DFT results

Ge(100) 2×1 with both atoms of every dimer bearing one Cl, and F in place of 6.3 Cl per nm², removal of one surface atom as GeF(g), 1.28 nm² cell by RPBE//r2SCAN+rVV10 (remark: not checked against measurements; an upper bound) => lowest removal energy found among the sites, with any ligands supplied by the surface 3.06 eV
Cl_O defect in a-In-Ga-Zn-O with a cation ratio of In:Ga:Zn = 4:1:1, at an O site originally bonded to In at 2.12 Å, In at 2.15 Å, In at 2.17 Å, In at 2.20 Å, Fermi level at the conduction band minimum, against ½Cl2 and ½O2 by DD-PBE0 (remark: a learned potential made the glass; not checked against measurements; one site in one model; includes a lasting rearrangement of the glass) => ΔE$_{f}$ (charge +1) 1.87 eV
interstitial H in amorphous Ga-Zn oxide (Ga:Zn = 1:1), 162-atom sample no. 7 by r2SCAN + transition-state theory (remark: a learned potential made the glass; the activation energy is too high, to judge by measurements) => log10 D$_{0}$ (cm²/s), q = +1, 100–400 °C -1.9
AlSb (F-43m) with Be on 6.25% of the Al sites (1.1×10²¹ cm⁻³), periodic array of neutral dopants, at the undoped r2SCAN+rVV10 lattice, no spin-orbit coupling by r²SCAN (remark: the same calculation in HSE06 missed its lab check) => theoretical band-gap change ΔE$_{g}$ for jellium hole doping of the pure host to the same carrier concentration 0.034 eV, optical effective mass m*$_{opt}$ of the dopant-free host with as many holes and a uniform neutralizing background 0.446 m₀, bare plasma energy of the undoped host with the same number of holes in jellium 1.82 eV
bare Cu(100) surface, recoil ejection of Cu from the surface, kick 50° from the outward normal at a random open azimuth to the Cu atom, which has 8 Cu-Cu bonds to the surface and is outermost, 1.01 nm² cell at 0 K, one trajectory after a recoil of 8.799 eV by r2SCAN molecular dynamics (remark: may be off, as the trajectory didn't conserve energy well) => outward normal displacement of Cu at t = 128.06 fs 3.50 Å, outward normal displacement of Cu at t = 164.03 fs 4.00 Å
a-In–Ga–Zn–O with cation ratio In:Ga:Zn = 10:1:1, O atom (bonded to 4 In at 2.13 to 2.35 Å), defect-free, quenched sample 5 by r²SCAN (remark: such values missed their lab check; a learned potential made the glass; the sign means little, as η is near 1) => ¹⁷O C_Q -3.10 MHz, asymmetry η$_{Q}$ of the quadrupole coupling tensor 0.95
gas-phase dissociative ionization e⁻ + Ni(OH)(iPr-amd) → Ni(OH)⁺ + iPr-amd + 2 e⁻, iPr-amd: N,N'-diisopropylacetamidinato by PBE0-D3(BJ)//ωB97X-D3(BJ) (remark: not checked against measurements) => 0 K thermochemical threshold energy 12.07 eV
Si, defect pair of Ni in an interstitial position and Zn at a substitutional site, in its lowest form at each charge by HSE06 (remark: the spin is unsure) => (0/-1) level relative to the valence band maximum 0.64 eV, pressure coefficient of ε(0/-1) − E$_{V}$ 16 meV/GPa, d(E$_{C}$ − E$_{T}$)/dp, 0/-1 level -34 meV/GPa
polar orthorhombic (Pca21) ZrO2 with N on 1.56% of the anion sites and H on 1.56% of the anion sites, stress-free, Zr32O62NH cell by PBEsol (remark: not checked against measurements) => tr(ε$_{∞}$)/3 5.60
interstitial O near the interface of SiO2 on 4H-SiC(1-100), 0.1 Å into the amorphous SiO2 from interface 2, bonded to 1 C + 2 Si at charge +2, bonded to 2 Si at charge -2 by HSE06 (remark: one site in one model; this method missed its lab check) => isotropic C$\bar{1}$3 hyperfine coupling of the atom with the largest spin density, charge state +1 132.9 MHz
the gas-phase silylation Ru(CH2CHCH2)2(cod) + Si2H6 → Ru(CH2CHCH2)(SiH3)(cod) + SiH3CH2CHCH2, cod: 1,5-cyclooctadiene by transition-state theory with Eckart tunneling on PW6B95-D3(BJ)//ωB97X-D3(BJ) (remark: not checked against measurements; part of the path wasn't followed, so the barrier may be higher; a far lower saddle may exist; another path may be far faster) => log₁₀[k$_{∞}$(100 °C)/(cm³ molec⁻¹ s⁻¹)] -29.6, log₁₀[k$_{∞}$(200 °C)/(cm³ molec⁻¹ s⁻¹)] -26.3, log₁₀[k$_{∞}$(300 °C)/(cm³ molec⁻¹ s⁻¹)] -24.2, log₁₀[k$_{∞}$(400 °C)/(cm³ molec⁻¹ s⁻¹)] -22.6
Y on Al's site near the interface of amorphous Al2O3 on amorphous InGaZnO4, 0.5 Å into the amorphous InGaZnO4 from interface 2, at a site bonded to 4 O by r²SCAN (remark: one site in one model; shallow levels aren't counted; includes a wider rearrangement of the stack) => lowest-formation-energy charge state across the whole amorphous InGaZnO$_{4}$ band gap 0.00 e
free-standing Hf$_{0.5}$Zr$_{0.5}$O$_{2}$ slab (parent phase: tetragonal P42/nmc, orientation: (001), cation layers: 6), indexed on a 3.6 × 3.6 × 5.2 Å cell, Hf and Zr in alternate planes, at +1.5% biaxial strain, bare by r2SCAN+rVV10 (remark: not checked against measurements; it may have no barrier to the lower form; only metastable) => surface energy per unit area (mean of both faces, relative to the equally strained crystal) 1.66 J/m2, total energy minus that of the strain-free bulk P21/c structure 578.3 meV per cation, ΔE above the lowest-energy configuration found for the same film 52 meV per cation, absolute value of the vacuum-level discontinuity across the film 0.00 eV
hydroxylated wurtzite ZnO(10$\bar{1}$0), with 3.0 terminal OH, 3.0 bridging OH and 3.0 H$_{2}$O per nm² of surface, N atom (in C4H12NSi; bonded to 2 C and Si) of the adsorbed product of the step O-H* + SiH2(NEt2)2 → O-SiH2(NEt2)* + HNEt2, coverage 0.75 per nm² by r2SCAN ΔSCF on r2SCAN+rVV10 geometries (remark: not checked against measurements; the product may have lower forms) => N 1s binding energy shift with respect to N bonded to 2 C and Si in vapour-phase SiH2(NEt2)2 -0.82 eV, initial-state part of the N 1s shift (relative to N bonded to 2 C and Si in gaseous SiH2(NEt2)2) 0.06 eV, final-state (screening) part of the N 1s shift (relative to N bonded to 2 C and Si in gaseous SiH2(NEt2)2) -0.88 eV
H substituting for one Ru atom at a depth of 2.1 Å in Ru(0001), H sits at the side of the vacancy, whose formation is included by RPBE on rescaled rev-vdW-DF2 geometries (remark: the same calculation in rev-vdW-DF2 missed its lab check on pure metals) => substitutional energy of H in place of Ru (H from ½ H$_{2}$ gas, Ru to bulk Ru) 2.23 eV, segregation energy E$_{seg}$ with respect to the same type of site at a depth of 4.2 Å (negative if this site is favoured) -0.26 eV
W(110) loaded with 14.2 F per nm², starting from the bare surface, one impact of a neutral 25 eV Ar atom, incident along the normal, aimed at a point 0.1 Å from the middle of the widest gap between the top atoms, on a line that passes 1.92 Å from F 1.6 Å above the top and 1.74 Å from F 1.2 Å above the top, slab at 0 K, depths below the host's highest atom, negative above it by r2SCAN molecular dynamics (remark: one trajectory, not a mean) => substrate kinetic energy E$_{k}$ at 132.1 fs 5.28 eV